Formula & Space group & Case & Functional & Remark & Result \\
\hline
the gas-phase dissociative electron attachment e⁻ + ScCl3(AsH3) → ScCl2(AsH3)⁻ + Cl & - & - & ωB97M-V//ωB97X-D3(BJ) & not checked against measurements; a ground state's spin is unsure & 0 K thermochemical limit for the reaction 4.43 eV \\
amorphous Ga2O3 & - & O vacancy holding one H (charge 0; as H on metal; the missing O was bonded to 3 Ga; nearest metals Ga at 1.8 Å, Ga at 2.0 Å, Ga at 2.1 Å, Ga at 3.2 Å and Ga at 3.4 Å) & HSE06 on r²SCAN geometries & not checked against measurements; a learned potential made the glass; this form is never the stable one in HSE06 & In, Ga and H hyperfine-induced ESR width (SD of the full spectrum about its centre) 85.7 mT; root-mean-square width of the entire electron spin resonance spectrum arising from indium, gallium and hydrogen hyperfine interactions (neglecting the nucleus that broadens it most) 21.3 mT; unpaired-spin participation ratio relative to the cell size (about 180 atoms) 0.030 \\
gas-phase reaction CHCCHCO → CHCCH + CO & - & - & PBE0-D3(BJ) & not checked against measurements & ΔrH(298 K) 241.1 kJ/mol; entropy change on reaction at a temperature of 298 K and a pressure of 1 bar 190 J/(mol K) \\
Cu(110) + 16.7 F/nm² (adsorbed on the bare surface) & - & A = 0.72 nm² per surface cell & r²SCAN+rVV10 & a rebuilt layer, which a real surface needn't reach & mean QTAIM (Bader) atomic charge in the starting surface, surface Cu subsequently bonded to 1 added F -0.01 e; mean atoms-in-molecules (AIM) Bader charge after the modification for surface Cu having 1 added F in its coordination shell 0.21 e; starting mean length of the surviving Cu–Cu back bonds at surface Cu to which 1 added F will be bonded 2.518 Å; mean d(Cu–Cu) of intact back bonds, post-modification, surface Cu with 1 added F 2.517 Å \\
aqueous [Ge(H2PO4)(OH)3(H2O)] & - & trigonal bipyramidal, singlet, ligand bound by 1 phosphoryl O, protonated at phosphoryl O ×2; ligand, in any protonation state: phosphate & B3LYP-D4/C-PCM with no outer waters & - & O–H bond length of the H with the most positive partial charge 0.974 Å; zero-point energy correction 277.2 kJ/mol; Ge coordination number 5 \\
CN on Ni(111) & - & - & optB88-vdW//rev-vdW-DF2 & the same calculation in rev-vdW-DF2 missed its lab check & formation energy referenced to gas-phase CH4, NH3 and H2 2.10 eV \\
amorphous oxide of Ga and Zn in the atomic ratio 2:1 & - & Zn atom (neighbours O at 1.92, 1.92 and 2.00 Å; nearest metal Ga at 2.62 Å; 4.79 Å from the defect) at an O vacancy holding one H (charge 0; as H on metal; the missing O was bonded to 2 Ga and 1 Zn; nearest metals Zn at 1.8 Å, Ga at 1.8 Å, Ga at 2.4 Å, Ga at 3.0 Å and Ga at 3.3 Å) & r²SCAN & not checked against measurements; a learned potential made the glass; the isotropic part lacks core polarization; this form is never the stable one in HSE06 & isotropic value of the ⁶⁷Zn hyperfine A tensor 124 MHz; smallest-magnitude ⁶⁷Zn A-tensor principal component 114 MHz; ⁶⁷Zn HFC tensor principal value of intermediate magnitude 115 MHz; principal value of A(⁶⁷Zn) with the largest magnitude 144 MHz \\
dissociative ionization of gas-phase HfCl4(PH3) by electron impact to give HfCl3(PH3)⁺ + Cl + 2e⁻ & - & - & PBE0-D3(BJ)//ωB97X-D3(BJ) & not checked against measurements & 0 K thermochemical limit for the reaction 11.14 eV \\
Al/Nb co-doped tetragonal HfO2 (P42/nmc) with 6.25% Al and 6.25% Nb on the cation sites & - & in-plane lattice fixed to the polar phase's (001) plane at -2% biaxial strain, most stable orientation of this phase, one Hf28Al2Nb2O64 special quasirandom structure & r²SCAN+rVV10 & the tetragonal cell is distorted, and is tetragonal only on average & effective coordination number of O 3.0; mean bond length of oxygen atoms 2.078 Å \\
slab model of the tetragonal Hf0.5Zr0.5O2 (110) surface (P42/nmc, free-standing, 6 cation layers) & - & indexed on a 3.6 × 3.6 × 5.2 Å cell, Hf and Zr in alternate planes, 1×2 cell, bare, held to its symmetry & HSE06 on r²SCAN+rVV10 geometries & not checked against measurements; keeps its phase only while its symmetry is held & specific surface energy (mean of both faces) 1.69 J m-2; E_rel (reference: bulk monoclinic P21/c) 585.8 meV per cation; absolute electrostatic potential energy difference between the vacuum regions on either side of the slab 0.00 eV \\
gas-phase reaction MoH2Cp2 → MoCp2 + H2 & - & - & r²SCAN+rVV10//ωB97M-V & the same calculation in ωB97M-V missed its lab check on main-group barriers; a bond opens before this saddle, over an unknown barrier; the products need a change of spin & ΔH‡(298 K), single step 155.6 kJ/mol \\
Co adatom on Ru(0001) & - & - & RPBE & the same calculation in r2SCAN+rVV10 missed its lab check on metal adatoms & Ead, free-atom reference (negative for exothermic adsorption) -3.540 eV \\
non-crystalline InGaZnO4 formed by cooling at 270 kelvin per picosecond & - & O atom (bonded to 1 In, 2 Ga and 1 Zn; to 1 In, 1 Ga and 1 Zn without the defect; 2.75 Å from the defect) at an O vacancy holding two H (charge +2; as one H on metal and a hydroxyl; the missing O was bonded to 1 In, 1 Ga and 2 Zn; nearest metals Ga at 1.8 Å, Zn at 2.1 Å, In at 2.3 Å, Zn at 2.5 Å and Zn at 3.3 Å) & r²SCAN & such values missed their lab check; a learned potential made the glass & C_Q(¹⁷O) 3.19 MHz; EFG asymmetry parameter η 0.55 \\
bare W(100) & - & one impact of a neutral 8 eV He atom, incident along the normal, on a line that passes 0.90 Å from W at the top and 1.31 Å from W 1.5 Å below the top, slab at 0 K, at the moment of the greatest force on the projectile & PBEsol on r²SCAN geometries & not checked against measurements; one trajectory, not a mean & potential energy with respect to the substrate at rest and the projectile at infinite separation 5.44 eV \\
MgO & Fm-3m & vacancy of O next to interstitial H, charge +1, Oh symmetry, atom: the defect's H, with 6 Mg as neighbours & r²SCAN & the H fills the vacancy & largest wavenumber from the one-atom partial Hessian (rest of the lattice frozen) 991 cm-1; middle principal Einstein frequency of the atom with the rest of the lattice held fixed 988 cm-1; single-atom vibrational frequency in the softest direction with all other atoms frozen 982 cm-1 \\
clean anatase TiO2(101) & - & surface O atom (bonded to 2 Ti, and to Hf of the adsorbate; level with the adsorbate-free surface's top heavy atom; one of 2 alike) beside the adsorbed product of the step HfCl3* → HfCl2* + Cl* (earlier: HfCl4 dissociates at its bond to Cl), adsorbed at a surface density of 0.86 × 10¹⁴ per cm² & r²SCAN on r²SCAN+rVV10 geometries & the product may have lower forms & ground-state QTAIM charge of O -1.19 e; Bader charge on core-ionised O, counting the hole's positive charge -0.75 e \\
gaseous Rh(CH2CHCH2)(CO)2 & - & 10 Pa diluted in 100 Pa N2 & unimolecular rate theory on CCSD(T)//PBE0-D3(BJ) & the same calculation in ωB97M-V missed its lab check on main-group rates & log₁₀ k_uni,tot (s⁻¹), upper bound for one-step decomposition at T = 100 °C -7.6; log₁₀ k_uni,tot (s⁻¹), upper bound for one-step decomposition at T = 200 °C -2.2; log₁₀ k_uni,tot (s⁻¹), upper bound for one-step decomposition at T = 300 °C 1.2; log₁₀ k_uni,tot (s⁻¹), upper bound for one-step decomposition at T = 400 °C 3.3; lower bound on the temperature at which the total one-step unimolecular decomposition rate reaches 0.01 s⁻¹ 205 °C \\
ceria (CeO2) & - & tantalum interstitial & r²SCAN & this charge state isn't settled & Q_Bader(Ta), q = +5 2.84 e; Q_Bader(Ta), q = +3 2.47 e; Q_Bader(Ta), q = +1 2.23 e \\
a-InGaZnO (In:Ga:Zn = 1:1:4) & - & O atom (bonded to 1 In and 2 Ga; 2.99 Å from the defect) at interstitial H (charge -1; as a hydroxyl; nearest metals Ga at 2.5 Å, In at 2.5 Å, In at 2.6 Å, In at 2.7 Å and Zn at 2.8 Å) & HSE06 on r²SCAN geometries & such values missed their lab check; a learned potential made the glass; it may ionize in a larger cell; metals trap two of the electrons, and in HSE06 such forms are almost never as stable as charge +1; includes a lasting rearrangement of the glass & C_Q(¹⁷O) 5.22 MHz \\
scandium trialuminide (Al3Sc) & Pm-3m & free-standing 0.72 nm thick (110) film, ordered array of 4.2 hydrogen adatoms per nm² on the upper face of 5 atomic layers ending in aluminum on both sides & r²SCAN & - & relaxed d_1,2 (top layer = 1) 1.389 Å; relaxed d_2,3 (top layer = 1) 1.495 Å; relaxed d_3,4 (top layer = 1) 1.515 Å \\
AlMeCl2 adsorbed on α-quartz SiO2(0001) with 9.7 geminal silanols per nm² & - & adsorbed as the whole molecule, 0.70 per square nanometre & rev-vdW-DF2//r²SCAN+rVV10 & the same calculation in r2SCAN+rVV10 missed its lab check; counts from the monomer, though the vapour can be largely dimers & adsorbate binding energy Eb (more negative = stronger binding) -1.31 eV \\
gas-phase ion-pair formation e⁻ + InMe(tBu) → In(tBu)⁺ + CH3⁻ + e⁻ & - & - & B2GP-PLYP-D3(BJ)//ωB97X-D3(BJ) & not checked against measurements & 0 K thermochemical limit for the reaction 7.47 eV \\
bare TiN(100) & - & tetrakis(dimethylamido)molybdenum adsorbed on a full inhibitor layer of acetylacetone (enol) (bound by Hacac → C5H7O2* + ½ H2; 3.4 per nm²), less one molecule per cell,, 1.78 nm² cell & transition-state theory on r²SCAN+rVV10 & not checked against measurements; with estimated vibrations & log10(k_des/s⁻¹) for molecular desorption at 150 °C 11.7 \\
molybdenum cluster (n = 2) on a bare TaN(100) substrate in the distorted cubic phase & - & most stable of the structures adsorbed flat & GGA-PBEsol & a soft, vacancy-free slab, unlike the real crystal & smallest Mo-Mo separation within the cluster 2.28 Å; shortest adsorbate–N(surface) distance 1.97 Å; net Bader charge of the cluster 0.14 e; cluster net spin magnetic moment from Hirshfeld analysis 0.0 μ_B; adhesion energy relative to the free cluster frozen in its supported geometry (positive = bound) 6.06 eV \\
the gas-phase dissociative ionization e⁻ + GaMe3(NH3) → GaMe2(NH3)⁺ + CH3 + 2 e⁻ & - & - & ωB97M-V//ωB97X-D3(BJ) & not checked against measurements & 0 K thermochemical limit for the reaction 8.23 eV \\
perovskite-type SrTiO3 & - & (001) film clamped to the lattice of SrMoO3, space group Ima2, pseudocubic axes a ≤ b & GGA-PBEsol & not checked against measurements; the cell is polar, so this may be a frozen ferroelectric's response; omits the quantum motion that keeps real SrTiO3 non-polar & ionic polarization calculated from formal charges 23.0 μC/cm2 \\
BHOC(CH3)(CHC(CH3)(O)) adsorbed on Rh(111) & - & - & rev-vdW-DF2 & - & longest O–C bond in the adsorbed species 1.42 Å; longest intra-adsorbate C-C bond length 1.51 Å \\
palladium silicide (Pd2Si) & P-62m & r2SCAN lattice parameters and atomic positions & PBEsol + Boltzmann transport with a constant relaxation time & the same calculation in r2SCAN missed its lab check on Hall coefficients for a constant mean free path; the mean Hall coefficient's sign depends on the scattering that is assumed & 295 K ordinary Hall coeff. (low field, B along a, − for electrons, + for holes) 2.23 ×10⁻¹⁰ m³/C; low-field ordinary Hall coefficient RH at 295 K for B ∥ c -7.28 ×10⁻¹⁰ m³/C; directional mean of the ordinary Hall coefficient for ωcτ ≪ 1 at 295 K (RH < 0 for electrons) -0.938 ×10⁻¹⁰ m³/C \\
AlN(10-10) fully covered with Al–OH and N–H groups (one adsorbate per top-layer Al or N) & - & band of the torsion of OH bonded to Al (6 modes per cell), A_cell = 0.9 nm² & rev-vdW-DF2 & not checked against measurements; less sure, as it couples to atoms that were held & surface-normal component of the infrared intensity per cell 6.9 km/mol \\
VSi2/Cl/VSi2 stack ((0001)-oriented C40 leads, 7 Cl atoms/nm²) & - & from bottom to top, no twist between close-packed directions & GGA-PBEsol & the same calculation in r2SCAN missed its lab check; an idealized interface & work of separation at the weakest cut 0.46 J m-2 \\
nickel monosilicide (NiSi) & Pnma & zinc substituting for nickel, element-rich limits at μi = μi(pure element) or where a vacancy formation energy reaches zero, other compounds neglected & PBEsol on r²SCAN geometries & not checked against measurements & dissolution energy of Zn from bulk Zn (Ni-rich) 2.25 eV; dissolution energy of Zn from bulk Zn (Si-rich) 1.07 eV \\
H interstitial in amorphous In-Ga-Zn-O (In:Ga:Zn = 1:3:2) & - & charge 0, H coordinated to Zn at 1.77 Å, nearest-neighbour O of H at 2.46 Å & r²SCAN & a learned potential made the glass & Bader atomic charge of H -0.08 e \\